| Compound | Symmetry | System | Theory | Remark | Result | measured |
|---|---|---|---|---|---|---|
| RuIr3O8 | R-3 | -2.4% biaxial strain in the (0001) plane | AM05 | doubtful | density of states within about 0.4 eV of the Fermi level 0.561 states/eV per atom | - |
| ε-cobalt monosilicide | - | at 6 GPa | r²SCAN | - | lattice constant a 4.350 Å; density 7.024 g/cm³; mean distance to the nearest neighbour 2.279 Å; shortest distance from Co to its first shell of neighbours 2.279 Å; longest distance from Co to its first shell of neighbours 2.677 Å; change in volume -2.272 % | CoSi (FeSi type (B20), P213) at ambient pressure: a = 4.447 Å (X-ray diffraction); CoSi (cubic, P213) at ambient pressure: density = 6.65 g/cm³ |
| tausonite (strontium titanate) | - | -1.5% biaxial strain in the (111) plane | RPBE | doubtful | hole mass (harmonic mean over directions) 1.173 m_e | - |
| GaSe (gallium selenide) | - | sheet | r²SCAN | - | mean electron effective mass 0.17 m_e | - |